When MgZn2S3 (Cmc2_1) is calculated with GGA-PBEsol, the bulk modulus is 71 GPa.
We ran GGA-PBEsol on NiSiSe (Pca2_1) and found that its bulk modulus is 132 GPa.
When Ta2VFe (P4/mmm) is calculated with GGA-PBEsol, the bulk modulus is 226 GPa.
We ran GGA-PBEsol on TaPt2Se3Te3 (Cm) and found that its bulk modulus is 33 GPa.
We ran GGA-PBEsol on Ba6PdAg5 (Cmmm) and found that its bulk modulus is 29 GPa.
We ran GGA-PBEsol on Mn2Ga2AlIn (Amm2) and found that its bulk modulus is 102 GPa.
We ran MACE-MPA-0 (machine-learned potential) on MnNi4Si6 (I-42m) and found that its bulk modulus is 137 GPa.
When NbWS3Se (Pm) is calculated with rVV10, the bulk modulus is 54 GPa.
When Cs2La2SSe3 (P3m1) is calculated with GGA-PBEsol, the bulk modulus is 36 GPa.
When Hg3Zn2Te5 (R3m) is calculated with GGA-PBEsol, the bulk modulus is 44 GPa.
When Cu10Hg4AlGa (Cmmm) is calculated with PET-OMAD-S (machine-learned potential), the bulk modulus is 120 GPa.
When PdAuAgCu (P4mm) is calculated with EAM (force field) (remark: doubtful: it relaxed to a cell whose proportions differ from the given one's by over 8%), the bulk modulus is 141 GPa.
We ran GGA-PBEsol on Mo3W (Fm-3m) and found that its bulk modulus is 290 GPa.
When V2TiMoO8 (Immm) is calculated with CHGNet 0.3.0 (machine-learned potential), the bulk modulus is 184 GPa.
When Ti6RuCu5 (Cmm2) is calculated with GGA-PBEsol, the bulk modulus is 151 GPa.
When CaMgTe2O8 (P-3m1) is calculated with r2SCAN meta-GGA, the bulk modulus is 74 GPa.
We ran PET-OMat-S (machine-learned potential) on ScPd4Ga2Al (R-3m) and found that its bulk modulus is 129 GPa.
When Pd13Ni2 (P-1) is calculated with MEAM (force field), the bulk modulus is 193 GPa.
When Zr3Ni4Bi2Sb2 (I-42m) is calculated with SevenNet-0 (machine-learned potential), the bulk modulus is 107 GPa.
We ran GGA-PBEsol on Hf2Ta2C3 (R3m) and found that its bulk modulus is 236 GPa.
We ran PET-OMAD-S (machine-learned potential) on Al5GaN2As4 (Cm) and found that its bulk modulus is 83 GPa.
We ran r2SCAN meta-GGA on La2YGa6 (R-3m) and found that its bulk modulus is 76 GPa.
We ran r²SCAN+rVV10 on W4Te5S3 (Cm) and found that its bulk modulus is 44 GPa.
When YSc3Al2N6 (Cm) is calculated with r2SCAN meta-GGA, the bulk modulus is 206 GPa.